Computed values

1. SiH2(NHtBu)2 adsorbed on Si(100)-(2×1), with one OH and one H on each dimer, and every OH on the same side of the row, molecular adsorption, coverage 0.42 nm⁻²: r²SCAN+rVV10 deformation energy of the surface 0.23 eV, deformation energy of the adsorbate 0.15 eV, adsorbate-surface interaction energy E_int at the adsorbed geometry -1.36 eV, nonlocal dispersion component of E_ads -0.45 eV
2. HfCl4 adsorbed on a bare Si0.5Ge0.5(100) slab, p(2×2), dimers buckled, molecular adsorption, coverage 0.82 nm⁻²: r²SCAN+rVV10 (remark: one random arrangement of the alloy) deformation energy of the surface 0.53 eV, deformation energy of the adsorbate 1.42 eV, adsorbate-surface interaction energy E_int at the adsorbed geometry -3.43 eV, nonlocal dispersion component of E_ads -0.42 eV, ZPE change on adsorption 0.01 eV, largest harmonic wavenumber of the adsorbed species 372 cm⁻¹
3. NMe3 adsorbed on amorphous SiO2 with 4.1 OH per nm², molecular adsorption, coverage 0.69 nm⁻²: r²SCAN+rVV10 (remark: one small patch, and a learned potential made the glass; the surface is metastable, as it has a lower form; at best metastable, as a reacted form is lower in r2SCAN+rVV10) deformation energy of the surface 0.41 eV, deformation energy of the adsorbate 0.02 eV, adsorbate-surface interaction energy E_int at the adsorbed geometry -1.39 eV, nonlocal dispersion component of E_ads -0.21 eV
4. WCl5 adsorbed on OH-terminated amorphous HfO2 (6.7 OH nm⁻²), molecular adsorption, coverage 0.84 nm⁻²: r²SCAN+rVV10 (remark: one small patch, and a learned potential made the glass; a bond of the surface opens) deformation energy of the surface 3.47 eV, deformation energy of the adsorbate 1.66 eV, adsorbate-surface interaction energy E_int at the adsorbed geometry -8.13 eV, nonlocal dispersion component of E_ads -0.65 eV, ZPE change on adsorption 0.03 eV, largest harmonic wavenumber of the adsorbed species 429 cm⁻¹
5. GeH4 adsorbed on OH-terminated amorphous Al2O3 (7.2 OH nm⁻²), molecular adsorption, coverage 0.90 nm⁻²: r²SCAN+rVV10 (remark: one small patch, and a learned potential made the glass; the surface is metastable, as it has a lower form) deformation energy of the surface 0.01 eV, deformation energy of the adsorbate 0.01 eV, adsorbate-surface interaction energy E_int at the adsorbed geometry -0.42 eV, nonlocal dispersion component of E_ads -0.21 eV, ZPE change on adsorption 0.04 eV, largest harmonic wavenumber of the adsorbed species 2188 cm⁻¹
6. imidazole adsorbed on bare monoclinic WO3(001), molecular adsorption, coverage 0.92 nm⁻²: r²SCAN+rVV10 deformation energy of the surface 0.31 eV, deformation energy of the adsorbate 0.05 eV, adsorbate-surface interaction energy E_int at the adsorbed geometry -2.08 eV, nonlocal dispersion component of E_ads -0.37 eV
7. CHF3 adsorbed on bare TiSi2(001), Strukturbericht type C54, molecular adsorption, coverage 0.64 nm⁻²: r²SCAN+rVV10 (remark: the thin slab distorts; the surface is metastable, as it has a lower form) deformation energy of the surface 0.02 eV, deformation energy of the adsorbate 0.05 eV, adsorbate-surface interaction energy E_int at the adsorbed geometry -0.57 eV, nonlocal dispersion component of E_ads -0.17 eV, ZPE change on adsorption 0.01 eV, largest harmonic wavenumber of the adsorbed species 3108 cm⁻¹
8. AlMe2(OiPr) adsorbed on bare NiAl(110), molecular adsorption, coverage 1.08 nm⁻²: r²SCAN+rVV10 deformation energy of the surface 0.13 eV, deformation energy of the adsorbate 1.16 eV, adsorbate-surface interaction energy E_int at the adsorbed geometry -3.35 eV, nonlocal dispersion component of E_ads -0.56 eV
9. NiCp2 adsorbed on Ru(0001), with a quarter layer of O in hcp hollows (2×2), coverage 0.99 per nm², intact: r²SCAN+rVV10 (remark: partly dissociated, with a bond stretched by over 18%) deformation energy of the surface 0.14 eV, deformation energy of the adsorbate 2.80 eV, adsorbate-surface interaction energy E_int at the adsorbed geometry -4.46 eV, nonlocal dispersion component of E_ads -1.01 eV
10. SiH2I2 adsorbed on Ge(100)-(2×1), with one Cl on each dimer atom, coverage 0.78 per nm², intact: r²SCAN+rVV10 (remark: at best metastable, as a reacted form is lower in r2SCAN+rVV10) deformation energy of the surface 0.01 eV, deformation energy of the adsorbate 0.00 eV, adsorbate-surface interaction energy E_int at the adsorbed geometry -0.33 eV, nonlocal dispersion component of E_ads -0.24 eV, ZPE change on adsorption 0.02 eV, largest harmonic wavenumber of the adsorbed species 2278 cm⁻¹
11. SiH(NMe2)3 adsorbed on amorphous InGaZnO4 with 6.9 OH per nm², coverage 0.86 per nm², intact: r²SCAN+rVV10 (remark: one small patch, and a learned potential made the glass; the surface is metastable, as it has a lower form; at best metastable, as a reacted form is lower in r2SCAN+rVV10) deformation energy of the surface 1.18 eV, deformation energy of the adsorbate 1.60 eV, adsorbate-surface interaction energy E_int at the adsorbed geometry -4.00 eV, nonlocal dispersion component of E_ads -0.75 eV
12. Co(acac)3 adsorbed on bare Cu(111), molecular adsorption, coverage 0.67 nm⁻²: r²SCAN+rVV10 (remark: partly dissociated, with a bond stretched by over 18%) deformation energy of the surface 0.17 eV, deformation energy of the adsorbate 2.58 eV, adsorbate-surface interaction energy E_int at the adsorbed geometry -4.47 eV, nonlocal dispersion component of E_ads -1.47 eV